Simulation summary

1. cubic silicon carbide (F4̄3m), substitutional S on the C site at the C-core 90° Shockley partial, Burgers vector 1/6⟨112⟩, line along ⟨110⟩, glide plane (111), core structure: glide set, with the double-period reconstruction, one defect per 12.3 Å of line: r2SCAN nearest-neighbour distance of S in the bulk, charge state +2 2.18 Å, Lowdin charge of S, bulk defect in charge state +2 0.02 e